{"formula": "GdBr₃·6H₂O", "sg": "P2/c, #13", "xc": "r2SCAN+rVV10", "electrons per atom (filled shells, H 1s)": 0.4, "band centre from the valence band top (filled shells, H 1s) [eV]": -6.77, "electrons per atom (filled shells, Br 4p)": 5.6, "band centre from the valence band top (filled shells, Br 4p) [eV]": -0.50}
{"formula": "Zn₅Ag₇Sc", "sg": "Imm2, #44", "xc": "r2SCAN", "electrons per atom (filled shells, Sc 3d)": 1.9, "band centre from the Fermi level (filled shells, Sc 3d) [eV]": -1.65, "electrons per atom (filled shells, Ag 4d)": 9.9, "band centre from the Fermi level (filled shells, Ag 4d) [eV]": -5.13, "electrons per atom (filled shells, Zn 3d)": 10, "band centre from the Fermi level (filled shells, Zn 3d) [eV]": -7.73}
{"formula": "Co3IrTe8", "sg": "C2/m", "xc": "r2SCAN+rVV10", "electrons per atom (filled shells, Co 3d)": 8.0, "band centre from the Fermi level (filled shells, Co 3d) [eV]": -1.59, "electrons per atom (filled shells, Ir 5d)": 8.1, "band centre from the Fermi level (filled shells, Ir 5d) [eV]": -2.93, "electrons per atom (filled shells, Te 5s)": 1.9, "band centre from the Fermi level (filled shells, Te 5s) [eV]": -11.56}
{"formula": "Hf₃Sc₅", "sg": "Pmm2, #25", "xc": "r2SCAN", "electrons per atom (filled shells, Sc 3d)": 1.8, "band centre from the Fermi level (filled shells, Sc 3d) [eV]": -0.94, "electrons per atom (filled shells, Hf 5d)": 3.1, "band centre from the Fermi level (filled shells, Hf 5d) [eV]": -1.34}